DFT results

CdHg2ZnS4 in Cm / HISS+SOC (remark: without LO-TO splitting) / ω_max(Γ): 325 1/cm
PtBa₄P in P2/m, #10, -1% biaxial strain in the (010) plane / MACE-MPA-0 (machine-learned potential) (remark: without LO-TO splitting) / ω_max(Γ): 185 1/cm
FeVF₆ in R3̄, #148 / DFT (r2SCAN) (remark: without LO-TO splitting) / ω_max(Γ): 551 1/cm
MgGeSe₂ in P3̄m1, #164 / DFT (PBEsol) (remark: without LO-TO splitting) / ω_max(Γ): 271 1/cm
GaIn₃PSb₃ in Pm, #6, +4.5% shear strain between [001] and [010] / DFT (PBEsol) (remark: without LO-TO splitting) / ω_max(Γ): 283 1/cm
Ca₂RbCsAs₂ in P4mm, #99 / MACE-MPA-0 (machine-learned potential) (remark: without LO-TO splitting) / ω_max(Γ): 203 1/cm
NiLaBN in P4/nmm, #129 / DFT (PBEsol) (remark: without LO-TO splitting) / ω_max(Γ): 1007 1/cm
In₂BN₂P in Imm2, #44 / DFT (PBEsol) (remark: without LO-TO splitting) / ω_max(Γ): 888 1/cm